When the (001) surface of AgBa₂O₄ (I4/mmm) (12.9 Å film) is calculated with r2SCAN+rVV10, the calculated band gap is 0.0 eV.
We ran HSE on nickel incorporated on the silver sublattice (NiAg) (site 1 of 3) in NbTaAg₆Te₈ (P4̄m2) (1 in 12) (remark: doubtful) and found that its calculated widest gap near the Fermi level is 1.753 eV and its calculated gap between filled and empty levels is 1.753 eV.
When Co₃Rh (Pm3̄m) is calculated with r²SCAN (remark: doubtful), the bulk modulus is 212 GPa.
We ran r2SCAN+rVV10 on a neutral nickel monovacancy (VNi) (12-fold site) in In₂Ni₆N (P4/mmm) (36-atom cell, from the pure elements) and found that its formation energy is 0.7 eV.
We ran r²SCAN on BiAuMgTe₃ (P2₁/m) and found that its volume is 30 Å³/atom.
When neutral lithium at an interstitial site (Liᵢ) in caesium tetrachloroferrate(III) (CsFeCl₄) (Pnma) (24-atom cell) is calculated with WC, the net spin moment of the cell is 19 μB and the largest spin moment on one atom is 3.649 μB.
We ran HSE on iridium diphosphide (IrP₂) (P2₁/c) (remark: doubtful: it includes the strain energy of another functional's geometry) and found that its formation energy is -0.9 eV/atom.
When VHf₂Te₆ (C2/m) is calculated with rVV10, the lowest optical phonon at the zone centre (negative if imaginary) is 41.22 cm⁻¹.
We ran r²SCAN on scandium incorporated on the zinc sublattice (ScZn) in 2H-zinc(II) selenide (1 in 24) (remark: doubtful: the moment doesn't fit the electron count, so bands are partly filled on this k-mesh) and found that its net spin moment of the cell is 0.750 μB and its largest spin moment on one atom is 0.467 μB.
We ran WC on Hf3ZrSi8 (Cm) and found that its density of states within about 0.4 eV of the Fermi level is 0.294 states/eV per atom.
When L1₂-ordered AgPt₃ is calculated with DFT-LDA, the density of states within about 0.4 eV of the Fermi level is 0.922 states/eV per atom.
When BiSb₃ (R3̄m) is calculated with r²SCAN, the lattice constant a is 8.801 Å, the lattice constant c is 11.84 Å, the density is 7.203 g/cm³, the mean distance to the nearest neighbour is 2.937 Å and the mean distance from Bi to its 6 nearest neighbours is 3.239 Å.
When PtLa₂N₂ (I4/mmm) is calculated with GGA-PBEsol, the formation energy is -1.3 eV/atom.
When In₂Al₂Ga₄TeSe₃S₄ (Cm) is calculated with HSE06+D3(BJ) (remark: doubtful: it includes the strain energy of another functional's geometry), the energy of mixing from Ga2AlInSe2S2 and Ga2AlInTe2S2 in the P3m1 structure is 3.250 meV/atom.
We ran HSEsol on 1T-niobium disulphide (P3̄m1) and found that its density of states within about 0.4 eV of the Fermi level is 0.443 states/eV per atom.
We ran optB88-vdW on indium incorporated on the ruthenium sublattice (InRu) in B2 ruthenium monoaluminide (1 in 16) and found that its density of states within about 0.4 eV of the Fermi level is 0.650 states/eV per atom.
When Bi substituting for Ta in Zr3TaS8 (R-3m) (1 in 4) is calculated with optB88-vdW, the density of states within about 0.4 eV of the Fermi level is 0.265 states/eV per atom.
When the (11-20) surface of La2LuScO6 (P-6m2) (5.6 Å film) is calculated with HSE, the surface energy is 1.1 J/m2.
When WYAs₃ (P2₁/m) is calculated with GGA-PBEsol, the volume is 29 Å³/atom.
We ran r2SCAN+SOC on the (101) surface of PdSr₂ (I4/mcm) (10.1 Å film) and found that its density of states within about 0.2 eV of the Fermi level is 0.599 states/eV per atom.
We ran HSEsol on lanthanum incorporated on the strontium sublattice (LaSr) (20-fold site) in Cu₃Sr (C2/m) (1 in 9) and found that its density of states within about 0.4 eV of the Fermi level is 0.374 states/eV per atom.
When a neutral germanium monovacancy (VGe) in SnLi₂GeS₄ (Cm) (32-atom cell, from the pure elements) is calculated with rev-vdW-DF2 (remark: doubtful: it includes the strain energy of another functional's geometry), the formation energy is 4.1 eV.
We ran r²SCAN on silver incorporated on the iridium sublattice (AgIr) (site 2 of 3) in Ir₅La₂B₄ (Fmmm) (1 in 15) and found that its density of states within about 0.4 eV of the Fermi level is 0.334 states/eV per atom.
We ran r²SCAN on Pd₈W (I4/mmm) and found that its formation energy is -0.1 eV/atom.